* MoSSe3W (C2/m): r2SCAN+D3(BJ) volume 19.9 Å³ per atom
* Ge2Li4OS5 (Cm): hybrid DFT (HSE06) lattice constant a 6.424 Å, lattice constant b 11.52 Å, lattice constant c 6.415 Å, density 2.671 g/cm³, mean distance to the nearest neighbour 2.148 Å, β of the conventional cell 113.8 °
* AsAuSr (P-6m2): vdW-DF density of states within about 0.2 eV of the Fermi level 0.122 states/eV per atom, shear modulus (Hill average) 24.69 GPa, Young's modulus (Hill average) 63.74 GPa, elastic constant C11 107.5 GPa, elastic constant C12 54.63 GPa, elastic constant C13 15.93 GPa
* HfS2Se2Sn (Cm): optB86b-vdW calculated band gap 0.00 eV
* Ca2SnPbAsP (P4mm), +3% biaxial strain in the (001) plane: HISS calculated band gap 0.00 eV
* Ba3NiO4 (R-3c), +1% uniaxial strain along [0001]: DFT (r2SCAN) mean transverse strain -0.233 %
* Cd2PtY3 (P-3m1): AM05 density of states within about 0.2 eV of the Fermi level 0.629 states/eV per atom
* CsF6KSn (P312), at the lattice parameters of CsTlSnF6: PBEsol0 calculated smallest direct gap 8.408 eV
* AuPd3 (Cmmm), under 6 GPa: DFT (r2SCAN) lattice constant a 5.544 Å, lattice constant b 7.861 Å, lattice constant c 2.769 Å, density 14.20 g/cm³, mean distance to the nearest neighbour 2.769 Å, shortest distance from Au to its first shell of neighbours 2.769 Å
* AgAl2AuS4 (P222_1): DFT-LDA (remark: doubtful: it includes the strain energy of another functional's geometry) formation energy -0.82 eV per atom
* O8PbS2 (C2/m): rev-vdW-DF2 volume 13.8 Å³ per atom
* AuNi2Sn4 (R-3m): DFT (PBEsol) calculated band gap 0.00 eV
* IrF4 (iridium(IV) fluoride) (Fdd2), under 5 GPa: DFT-LDA density of states within about 0.2 eV of the Fermi level 0.728 states/eV per atom, spin polarisation near the Fermi level -78.76 %
* B2Ga2N3Sb (P3m1), at the lattice parameters of Ga2B2N3As: rev-vdW-DF2 calculated band gap 0.00 eV
* SSeSn6Te4 (P-3m1): revTPSS volume 29.4 Å³ per atom
* Co6PdRh (P-6m2): DFT (r2SCAN) density of states within about 0.2 eV of the Fermi level 0.750 states/eV per atom, spin polarisation near the Fermi level -60.38 %, largest spin moment on one atom 1.973 μB
* CdPb3S3Se (R3m): DFT (PBEsol) formation energy -0.53 eV per atom
* HfNiSi3 (P2/m), ε_biax = +0.8% in the (100) plane: hybrid DFT (HSE06) volume 14.8 Å³ per atom
* Fe3Mn2Ni3Rh2 (P4/mmm): HISS calculated band gap 0.00 eV
* Cu3Ti2 (I4/mmm): vdW-DF-cx (remark: doubtful: the smearing may have much effect on the result) net magnetic moment 0.00 μB per atom
* NbRe2S4Se2 (P3m1): rev-vdW-DF2 formation energy -0.53 eV per atom
* CdCoO2 (P4/mmm): DFT (PBEsol) volume 11.3 Å³ per atom
* Np3Te4 (I-43d): DFT (r2SCAN) formation energy -1.36 eV per atom
* Cu2Ta (Immm): DFT (r2SCAN) (remark: doubtful) density of states within about 0.2 eV of the Fermi level 0.317 states/eV per atom